Computed values

Within r2SCAN, HfRuGa intermetallic (No. 189) is found to have a ρλ product along the least favorable axis of 52.0 ×10⁻¹⁶ Ω m².
Ca₂Pt₅Be₄ intermetallic (No. 69) was studied in r2SCAN, where its bare plasma frequency ωpl equals 4.08 eV, its square root of the mean-square Fermi velocity equals 6.59 ×10⁵ m/s, its ρλ equals 21.8 ×10⁻¹⁶ Ω m², its minimum plasma energy ħω_p equals 2.13 eV, its max. plasma freq. equals 5.77 eV and its resistivity–mean free path product along the best axis equals 12.4 ×10⁻¹⁶ Ω m².
Within r²SCAN+U, Sr3LaFe4O12 (Im-3m) is found to have an absorptive part of the interband relative permittivity at 0.5 eV of 4.2, an absorptive part of the interband relative permittivity at 0.75 eV of 4.5, an absorptive part of the interband relative permittivity at 1 eV of 6.2, an absorptive part of the interband relative permittivity at 1.25 eV of 4.6, an absorptive part of the interband relative permittivity at 1.5 eV of 1.7 and an absorptive part of the interband relative permittivity at 2 eV of 2.4.
Within r2SCAN, TiNiCu (Pnma) is found to have a mean atoms-in-molecules (AIM) basin volume for Ti of 9.6 Å³, a mean atoms-in-molecules (AIM) basin volume for Ni of 14.5 Å³ and a mean atoms-in-molecules (AIM) basin volume for Cu of 13.8 Å³.